vdW-DF-cx run on TaW2 (space group P63/mmc) finished: density of states within about 0.4 eV of the Fermi energy = 0.836 states/eV per atom
HSE06 hybrid DFT run on AgPdPtMg (space group Pmmm), V_Mg[0], periodic cell with 32 atoms finished: density of states within about 0.4 eV of the Fermi energy = 0.307 states/eV per atom
GGA-PBEsol run on NiRh4Ca2B4 (space group Fmmm), Cu_Rh (site 1 of 2), on 1 of 12 sublattice sites finished: density of states within about 0.4 eV of the Fermi energy = 0.224 states/eV per atom
GGA-PBEsol run on AlMg3Sr4 (space group P4/mmm), Al_i[0], periodic cell with 32 atoms finished: density of states within about 0.4 eV of the Fermi energy = 0.758 states/eV per atom
HSE06 hybrid DFT run on RuCoW8Ta10 (space group I4/mmm) finished: density of states within about 0.4 eV of the Fermi energy = 0.519 states/eV per atom
SCAN+rVV10 run on B2 RuV (space group Pm-3m), Ir_V, on 1 of 16 sublattice sites finished: density of states within about 0.4 eV of the Fermi energy = 1.087 states/eV per atom
HSE06+D3(BJ) run on Pt4SSe7 (space group P3m1), Sb_Pt (site 4 of 4), on 1 of 12 sublattice sites (remark: doubtful: it relaxed to a cell whose proportions differ from the given one's by over 8%) finished: density of states within about 0.4 eV of the Fermi energy = 0.152 states/eV per atom
r2SCAN+rVV10 run on Al6Cu2Ni3Co (space group P4mm), Au_Ni (site 2 of 3), with 16.7% gold finished: density of states within about 0.4 eV of the Fermi energy = 0.298 states/eV per atom, spin polarization near EF = 1.56 %, total spin magnetic moment of the cell = 1.361 μ_B, maximum spin magnetic moment on a single atom = 0.757 μ_B
MVS run on Ge2SnSiC6 (space group Cm) finished: density of states within about 0.4 eV of the Fermi energy = 0.160 states/eV per atom
HSE06 hybrid DFT run on Al3Zr12Hf (space group P4/mmm), V_Zr[0] (site 2 of 5), periodic cell with 32 atoms finished: density of states within about 0.4 eV of the Fermi energy = 0.791 states/eV per atom
r2SCAN+rVV10+SOC run on In3Pd2Y3 (space group P31m), Y_In[0], periodic cell with 24 atoms finished: density of states within about 0.4 eV of the Fermi energy = 0.542 states/eV per atom
GGA-PBEsol run on Ni2In3 (space group P-3m1), Ta substituting for Ni, 1 in 12 finished: density of states within about 0.4 eV of the Fermi energy = 0.421 states/eV per atom
DFT-LDA run on Rh2PdS4 (space group I41/amd) finished: density of states within about 0.4 eV of the Fermi energy = 0.605 states/eV per atom
r2SCAN meta-GGA run on Zr2Nb2C3 (space group R-3m), neutral C vacancy (next to 6 Nb), 28-atom cell finished: density of states within about 0.4 eV of the Fermi energy = 0.440 states/eV per atom
HISS run on Pt2Y7Se2 (space group Imm2) finished: density of states within about 0.4 eV of the Fermi energy = 0.551 states/eV per atom
r2SCAN+rVV10 run on Mo2W3Ta (space group P4/mmm) finished: density of states within about 0.4 eV of the Fermi energy = 0.423 states/eV per atom